First-principles data

Crystal & Symmetry & Theory & Result \\
\hline
Lu(CH$_3$ON)$_2$(HCO$_2$)$_3$ & C2 & r²SCAN & effective mass of electrons 9.60 m_0 \\
Sr$_6$GaN$_5$ & P6$_3$/mcm & r²SCAN & ratio of bulk modulus to shear modulus 2.13; compressional wave velocity 4.95 km s⁻¹; shear sound velocity 2.66 km s⁻¹; Debye velocity 2.97 km s⁻¹; Debye temperature T$_D$ 321 K; minimum lattice thermal conductivity κ$_{min}$ 0.75 W/mK \\
NiGa$_2$O$_4$ & R3m & r²SCAN+U & antiferromagnetic-to-paramagnetic transition temperature 39 K; T$_{ord}$ (mean field) 69 K; T$_{CW}$ -90 K; magnon bandwidth W 19 meV; maximum spin-wave velocity 5.1 km s⁻¹ \\
Na2PbNpI8 & P2/m & r²SCAN+U & mean net atomic charge of Na from Bader analysis 0.87 e; mean net atomic charge of Pb from Bader analysis 1.05 e; mean net atomic charge of Np from Bader analysis 1.96 e; mean net atomic charge of I from Bader analysis -0.59 e \\